DFT results

| compound | system | method | remark | ¹⁷O NMR quadrupolar coupling parameter C_Q [MHz] |
|---|---|---|---|---|
| amorphous InGaZnO4 | O atom (bonded to 1 Ga and 3 Zn; 3.18 Å from the defect) at interstitial H (charge +1; as a hydroxyl; nearest metals Ga at 2.3 Å, Zn at 2.6 Å, In at 2.8 Å, In at 2.9 Å and In at 3.0 Å) | LAK on r2SCAN geometries | such values missed their lab check; a learned potential made the glass; includes a lasting rearrangement of the glass | -1.82 |